Simulation summary

C vacancy near the interface of SiO2 on 4H-SiC(1-100), 5.6 Å into the 4H-SiC from interface 1, at a site bonded to 4 Si | HSE06 (remark: one site in one model) | net spin moment (charge state -3) 1 μB | shortest distance across the vacancy, Si-Si (charge state -3) 2.56 Å | largest Hirshfeld spin of one atom, on Si (charge state -3) 0.20 μB
O vacancy decorated with H and F near the interface of amorphous Al2O3 on amorphous InGaZnO4, 2.4 Å into the amorphous InGaZnO4 from interface 1 | HSE06 (remark: one site in one model) | net spin moment (charge state +2) 0.00 μB
V_O–NH complex near the a-SiO2/a-InGaZnO4 interface (model 2), 0.4 Å into the amorphous SiO2 from interface 1 | HSE06 (remark: one site in one model) | net spin moment (charge state 0) 0.00 μB
O dangling bond (backed by one Si) with added H near the interface of SiO2 on Si(111), 4.2 Å into the amorphous SiO2 from interface 1 | HSE06 (remark: one site in one model) | net spin moment (charge state 0) 0.00 μB
Y_Mo point defect in suspended monolayer 2H-MoS2 | HSE06 (remark: such sites, shapes and spins missed their lab check) | net spin moment (charge -2) 1 μB | distance from the Y atom to its nearest neighbour, S (charge -2) 2.60 Å | Bader charge of the Y atom (charge -2) 1.76 e